At the DD-PBE0 on HSE06 geometries level, F on O's site next to Y on Ti's site in anatase TiO2 (space group I41/amd) (charge +1, spin 1/2, about C2v symmetry, nucleus: Ti with 6 O at 1.82 to 2.14 Å, 2.14 Å from the atom with the most spin, mean of 2 alike) (remark: a lower, rearranged state exists) shows a ⁴⁷Ti isotropic hyperfine coupling constant of 2.56 MHz, a ⁴⁷Ti anisotropic hyperfine coupling b (A∥ = a + 2b) of -0.14 MHz, a ⁴⁷Ti quadrupolar coupling constant of 28.2 MHz and a net spin within the atom's Voronoi cell of -0.019 electrons.
According to DD-PBE0 on HSE06 geometries, an aluminum–hydrogen defect pair (Al_Ti–Hᵢ) in tetragonal STO (charge +1, spin 1/2, about C1 symmetry, nucleus: Ti with 6 O at 1.84 to 2.17 Å, 2.17 Å from the atom with the most spin) (remark: some of the distortion may be the host's own) has a ⁴⁷Ti isotropic hyperfine coupling constant of 0.84 MHz, a ⁴⁷Ti anisotropic hyperfine coupling b (A∥ = a + 2b) of -0.31 MHz, a ⁴⁷Ti quadrupolar coupling constant of 18.0 MHz and a net spin within the atom's Voronoi cell of -0.008 electrons.